[r2SCAN] 4H-SiC, B_Si–B_Si pair, 4H polytype, -1 charge state, C1 symmetry: mean distance from B to 3 C neighbours (for the defect's B with the shorter distance to its nearest C) = 1.661 Å, bond length B-C (the 4th shortest at the defect) = 1.672 Å, net spin moment = 1 μB
[r2SCAN] diamond (C), Ge_C–B_C pair, defect charge 0, point group C3v: mean distance from B to 3 C neighbours (for the defect's B) = 1.534 Å, net spin moment = 1 μB